Calculated properties

Q: What does r2SCAN give for silicon replacing carbon (Si_C) in Ta2AlC [P6_3/mmc]?
A: The magnetic moment of Si is 0 μB, the relaxation volume is 13.6 Å³ and the shortest Si-Ta distance is 2.34 Å.

Q: What does r²SCAN+rVV10 on rescaled PBEsol geometries give for the solute Si on the (111) surface of Co (cobalt) [Fm-3m] (vicinal (332) face without reconstruction, 11.3 Å terraces separated by close-packed B ledges (triangular microfacets), one Si solute per 7.3 Å of ledge, replacing an outermost-layer Co atom at the centre of the terrace)?
A: The magnetic moment of Si is 0.1 μB.